Simulation summary

r²SCAN+rVV10 run on PbTm2Se4 (space group #62) finished: field gradient Vzz (Pb) = -4.66 ×10²¹ V/m², field gradient's asymmetry (Pb) = 0.78
r2SCAN run on Ba2P2TeO9 (space group #2) finished: elastic constant (C45) = -3.6 GPa, elastic constant (C46) = 6.4 GPa, elastic constant (C56) = -1.5 GPa
HSE06 run on BaLaCuTeSe2 (space group #62) finished: theoretical band gap = 1.50 eV
r2SCAN run on SrMgPt (space group Pnma) finished: volume = 24.0 Å³ per atom
r2SCAN run on Y2MgZrO (space group #123) finished: resistivity times mean free path along worst axis = 15.5 ×10⁻¹⁶ Ω m²
r2SCAN run on Hf4InSn (space group #65) finished: states at Fermi level with spin-orbit coupling = 0.41 per eV per atom
r2SCAN run on NiCu3 (space group R-3m) finished: Curie Weiss temperature = 83 K
r²SCAN+rVV10 run on BaSrPd2As2 (space group P-3m1) (remark: metallic, and in good metals electrons carry most of the heat) finished: electronic thermal conductivity by Wiedemann Franz at 300 K (r2SCAN) = 21 W/(m K), bulk over shear modulus = 2.32, longitudinal sound speed = 4.11 km/s, transverse sound speed = 2.15 km/s, mean sound speed = 2.40 km/s, Debye temperature = 246 K, minimum lattice thermal conductivity = 0.55 W/(m K)
r2SCAN run on Y2NiCu (space group #38) finished: mean Bader charge (Y) = 1.49 e, mean Bader charge (Ni) = -1.57 e, mean Bader charge (Cu) = -1.41 e
r²SCAN+rVV10 run on TlAuBr6 (space group #2) finished: theoretical least direct gap with spin-orbit coupling = 1.27 eV
r2SCAN run on Li5ReN4 (space group #59) finished: electron mass (along b) = 1.4 m_e, electron mass (along a) = 1.9 m_e, electron mass (along c) = 3.4 m_e
r2SCAN run on Ir7Pt (space group #225) finished: mean Bader charge (Ir) = 0.02 e, mean Bader charge (Pt) = -0.11 e